Computed values

DFT-r2SCAN run on VMn2Si6 in #21 finished: volume = 12 Å^3/atom
DFT-r2SCAN run on Ru3AlSn2 in #164 finished: discrepancy between the Ru d states below the Fermi level and those of Pd = 0.31 eV
r2SCAN+U run on Sr5Co2Fe2O11 in Aea2 finished: density ρ = 5.21 g/cm³
DFT-r2SCAN run on Ni2(BO3)(CO3) in P-1 finished: heat of formation = -1.6 eV atom⁻¹
DFT-HSE06 run on LaTaO4 in #15 finished: calculated Eg^dir = 5.87 eV
constrained RPA (on PBEsol's bands without spin) run on NaCrSi2O6 in #15 finished: partially screened Coulomb interaction U of the frontier d bands (cRPA) = 4.3 eV, on-site exchange interaction J of the frontier d bands in the constrained random-phase approximation = 0.48 eV, U/W (cRPA, frontier d bands) = 8.17, energy needed to transfer an electron from one ion to another, normalized by its orbitals' broadening from hopping = 9.38
DFT-PBE run on TaFeSi in Pnma finished: magnetization M = 0.0 μB per atom
r2SCAN+rVV10 run on NiI2Br2 in #12 finished: magnetization M = 0.0 μB per atom